Crystal & Symmetry & Theory & B$_0$ [GPa] & experiment \\
\hline
V$_3$B$_2$ & P4/mbm, #127 & r²SCAN & 270 & - \\
CaTa2O6 & Pnma & r²SCAN & 141 & - \\
Na3B7O12 & P-1 & r²SCAN & 40 & - \\
Ag2GeTeS2 & Imm2 & r²SCAN+rVV10 & 56 & - \\
V$_6$MnSi & Pm$\bar{3}$, #200 & r²SCAN & 172 & - \\
face-centered cubic nickel & - & r²SCAN & 219 & bulk modulus 183 GPa (polycrystal, 293 K) \\
Re3Rh & P63/mmc & r²SCAN & 355 & - \\
Zn$_2$Pd$_3$O$_8$ & C2/m, #12 & r²SCAN+U & 148 & - \\
Y$_5$Bi$_4$Se & I4/m, #87 & r²SCAN+rVV10 & 64 & - \\
VW$_2$MnB$_4$ & Imm2, #44 & r²SCAN & 302 & - \\
Ca$_3$Ac$_2$Si$_4$ & P2$_1$/c, #14 & r²SCAN & 53 & - \\
FeRu8 & I4/mmm & r²SCAN & 295 & - \\